{"formula": "BaCuSeF", "sg": "#129", "xc": "DFT-r2SCAN", "energy spacing of the two uppermost valence bands [eV]": 0.00}
{"formula": "LiCaYS3", "sg": "#12", "xc": "DFT-r2SCAN", "energy spacing of the two uppermost valence bands [eV]": 0.10}
{"formula": "Cs2PrSmS4", "sg": "#10", "xc": "r2SCAN+rVV10", "energy spacing of the two uppermost valence bands [eV]": 0.00}
{"formula": "Cs4Th2(P2S6)3", "sg": "P-1", "xc": "r2SCAN+rVV10", "energy spacing of the two uppermost valence bands [eV]": 0.03}
{"formula": "PrB3O6", "sg": "#15", "xc": "DFT-r2SCAN", "energy spacing of the two uppermost valence bands [eV]": 0.14}
{"formula": "RbCuTiS3", "sg": "#11", "xc": "DFT-r2SCAN", "energy spacing of the two uppermost valence bands [eV]": 0.26}
{"formula": "C14H15N5O6", "sg": "#7", "xc": "r2SCAN+rVV10", "energy spacing of the two uppermost valence bands [eV]": 0.00}
{"formula": "Rb2TbHoO4", "sg": "P2/m", "xc": "DFT-r2SCAN", "energy spacing of the two uppermost valence bands [eV]": 0.00}